First-principles data

compound & symmetry & case & method & remark & surface energy per unit area [J/m2] & experimental value \\
\hline
(041)-oriented orthorhombic zinc(II) oxide surface & Cmmm & - & DFT (r2SCAN) & - & 0.78 & - \\
(012)-oriented triclinic LiSi6N4 surface & P1 & - & DFT (r2SCAN) & may be polar & 1.79 & - \\
(1-11)-oriented triclinic Li12Al13O26 surface & P-1 & - & DFT (r2SCAN) & - & 1.42 & - \\
(101)-oriented orthorhombic TaFeCo surface & Imma & - & DFT (r2SCAN) & - & 2.91 & - \\
(21-31)-oriented hexagonal LaNiZn surface & P-62m & spin polarization neglected & DFT (PBEsol) & - & 1.17 & - \\
(0001)-oriented trigonal BaHf6N8 surface & P-31m & - & DFT (r2SCAN) & may be polar & 1.00 & - \\
(112)-oriented orthorhombic ErLuNi surface & Pnma & spin polarization neglected & DFT (r2SCAN) & perhaps lowered by a distortion & 1.26 & - \\
(10-10)-oriented trigonal Al4Mo2O9 surface & P-3c1 & - & r2SCAN+U & - & 2.16 & - \\
(10-14)-oriented rhombohedral WHg7As7P6 surface & R3 & - & r2SCAN+rVV10 & perhaps lowered by a distortion & 0.32 & - \\
(001)-oriented tetragonal Cs2PdAuI5 surface & P4/mmm & - & DFT (r2SCAN) & perhaps lowered by a distortion & 0.06 & - \\
(001)-oriented orthorhombic BaAg2GeS4 surface & Ama2 & - & r2SCAN+rVV10 & - & 0.67 & - \\
(110)-oriented cubic NbOsBe2 surface & Fm-3m & - & DFT (r2SCAN) & perhaps lowered by a distortion & 2.36 & - \\
Cu2ZnSiTeSe3 & Cm & (010) surface & DFT (r2SCAN) & - & 0.49 & - \\
sinhalite (MgAlBO4) & - & (121) face & r2SCAN+rVV10 & - & 1.86 & - \\
(01-15)-oriented rhombohedral Fe6Ga surface & R-3m & - & DFT (r2SCAN) & - & 2.23 & - \\
Rb2PdGeO4 & P-1 & (112) surface & DFT (r2SCAN) & - & 0.64 & - \\
(110)-oriented cubic Ba3PtO surface & Pm-3m & - & r2SCAN+rVV10 & perhaps lowered by a distortion & 0.55 & - \\
(211)-oriented tetragonal KGaTe2 surface & I4/mcm & - & DFT (r2SCAN) & - & 0.24 & - \\
(101)-oriented orthorhombic Zr4O5N2 surface & Amm2 & - & DFT (r2SCAN) & - & 0.98 & - \\
(10-11)-oriented trigonal TiMo5HTe8 surface & P31 & - & DFT (r2SCAN) & - & 0.30 & - \\
(114)-oriented orthorhombic hafnium digermanide surface & Pmmn & - & DFT (r2SCAN) & - & 1.12 & - \\
Tm3CuGeS7 & P63 & (10-10) surface & DFT (r2SCAN) & perhaps lowered by a distortion & 0.68 & - \\
(121)-oriented orthorhombic Cu24Al7Sn surface & Imm2 & - & DFT (r2SCAN) & - & 1.52 & - \\
austenite (elemental iron) & - & (211) face & DFT (r2SCAN) & perhaps lowered by a distortion & 2.26 & Fe (fcc, Fm-3m): mean surface energy 2.2 J/m² \\